Computed values

PBEsol run on PbCO₂Cl [#12], under biaxial strain of +2% in the (010) plane finished: V/N = 16.6 Å³ per atom
PBEsol run on MnCN₂ [#187], in the unit cell of FeCN₂ finished: electronic DOS in a window of about ±0.4 eV centered on the Fermi energy = 0.472 states/eV per atom, max. Γ phonon freq. (computed cell) = 1979 cm^-1, largest on-site spin moment = 3.304 Bohr magnetons
PBEsol run on RbCdSbBr3Cl3 [P1], -0.8% uniaxial strain along [100] finished: E_strained − E_unstrained = 0.079 meV/atom, applied uniaxial stress (σ > 0 for tension) = -0.098 GPa
PET-OMat-S (machine-learned potential) run on VRuHfN₃ [#44] finished: lowest optical-branch frequency at the BZ center (negative for an imaginary mode) = 62.98 cm^-1
HSE06 run on Nb2Fe3Co [R-3m] finished: electronic DOS in a window of about ±0.2 eV centered on the Fermi energy = 0.590 states/eV per atom, electron spin polarization in an energy window around EF = 61.55 %, largest on-site spin moment = 3.199 Bohr magnetons
PET-OMat-S (machine-learned potential) run on SnAlAg [#216] finished: lowest optical-branch frequency at the BZ center (negative for an imaginary mode) = 133.8 cm^-1
HSEsol run on La₂In [#63] finished: calculated energy band gap = 0.00 eV
rev-vdW-DF2 run on MgLuNO [#123], under biaxial strain of +3% in the (110) plane finished: V/N = 12.6 Å³ per atom
LDA run on Sn₂Cd₂Sr [#139], in the unit cell of SrCd₂Ge₂ finished: electronic DOS in a window of about ±0.2 eV centered on the Fermi energy = 0.379 states/eV per atom
PBEsol run on TiNiCuAl [F-43m], +0.5% biaxial strain in the (001) plane (remark: without LO-TO splitting) finished: highest phonon wavenumber at q = 0 (without LO–TO splitting) = 316 cm^-1
revPBE0 run on zinc-blende ZnSe [F-43m], +1% biaxial strain in the (110) plane finished: calculated energy band gap = 3.05 eV; vs observed: unstrained ZnSe (F-43m): band gap = 2.67 eV (300 K, direct)
PBEsol+DMFT run on Al₂PtRu₂Ti [#65] (remark: doubtful: differences from other cells or methods may come from unequal k-meshes, smearings or other settings) finished: quasiparticle mass enhancement = 1.082